Compound	Space group	System	Method	Remark	Result
Y3PtPd2Sn3	P31m	-	HSEsol	-	DOS within ~0.4 eV of EF 0.296 states/eV per atom
TiCr2	Fd-3m	silver incorporated on the titanium sublattice (AgTi), 12.5% Ag substitution	r2SCAN	-	DOS within ~0.4 eV of EF 0.823 states/eV per atom
Mg7Au	Fm-3m	manganese incorporated on the magnesium sublattice (MnMg) (next to 12 Mg), 1 out of 56	BEEF-vdW	doubtful	DOS within ~0.4 eV of EF 0.483 states/eV per atom; total magnetic moment per cell 1.719 μ_B
HfTa2AlC2	P6_3/mmc	nitrogen incorporated on the carbon sublattice (NC), 1 out of 16	r2SCAN	-	DOS within ~0.4 eV of EF 0.264 states/eV per atom
MnMo5Ru2C4N4	Cm	middle pair	r²SCAN+SOC	-	DOS within ~0.4 eV of EF 0.488 states/eV per atom
VHf2NbC4	P-1	B substituting for C (next to 3 Hf, 1 Nb and 2 V), 1 in 16	r2SCAN	-	DOS within ~0.4 eV of EF 0.364 states/eV per atom
Ba2ScP2	C2/c	selenium incorporated on the phosphorus sublattice (SeP), 1 out of 12	HSE06	-	DOS within ~0.4 eV of EF 0.548 states/eV per atom
ZrTaC2	C2/m	-	r2SCAN	-	DOS within ~0.4 eV of EF 0.253 states/eV per atom
Ni2CuAl5	R3m	neutral vacant aluminum site (VAl) (site 2 of 5), supercell of 32 atoms	HSE06	-	DOS within ~0.4 eV of EF 0.338 states/eV per atom
Au2Bi3	P63/mmc	neutral Bi vacancy (6-fold site), 30-atom cell	WC	-	DOS within ~0.4 eV of EF 0.437 states/eV per atom
Hf6TiN7	R-3	-	r²SCAN+SOC	doubtful	DOS within ~0.4 eV of EF 0.335 states/eV per atom
AgAu3Cu2Sn2	Pm	-	optB88-vdW	-	DOS within ~0.4 eV of EF 0.320 states/eV per atom